Calculated properties

PET-OMat-S (machine-learned potential) gives hexagonal GaZr$_{6}$Ge [P$\bar{6}$m2, No. 187] a formation energy of -0.34 eV atom⁻¹.
r2SCAN+rVV10+SOC predicts that monoclinic Sn$_{2}$AgBr$_{5}$ [C2/c, No. 15] (remark: doubtful: it includes the strain energy of another functional's geometry) has a formation energy of -0.90 eV atom⁻¹.
PBEsol gives orthorhombic BeCd$_{5}$S$_{4}$Se$_{2}$ [Pmm2, No. 25] a formation energy of -0.64 eV atom⁻¹.
PET-OMAD-S (machine-learned potential) predicts that orthorhombic Y$_{4}$AsTe$_{3}$ [Cmmm, No. 65] has a formation energy of -1.49 eV atom⁻¹.
PBEsol gives orthorhombic Ga$_{2}$Al$_{2}$Cr [Fmmm, No. 69] a formation energy of -0.08 eV atom⁻¹.
vdW-DF-C09 gives Pt2Mo-type Ni$_{2}$V [Immm, No. 71] a formation energy of -0.28 eV atom⁻¹.
HSE06 predicts that monoclinic Al$_{7}$Ni [C2/m, No. 12] (remark: doubtful: it includes the strain energy of another functional's geometry) has a formation energy of -0.11 eV atom⁻¹.
PBEsol gives tetragonal Sr$_{4}$SSe$_{3}$ [P4/mmm, No. 123] a formation energy of -2.09 eV atom⁻¹.
PBEsol gives rhombohedral ZnBa$_{2}$Si [R3m, No. 160] a formation energy of -0.33 eV atom⁻¹.
AM05 gives tetragonal RuWTaTi [P4mm, No. 99] a formation energy of -0.32 eV atom⁻¹.
PBEsol predicts that cubic AuPt$_{7}$ [Fm$\bar{3}$m, No. 225] has a formation energy of 0.03 eV atom⁻¹.
r²SCAN predicts that hexagonal SnSc$_{4}$O$_{2}$Se [P$\bar{6}$m2, No. 187] has a formation energy of -2.09 eV atom⁻¹.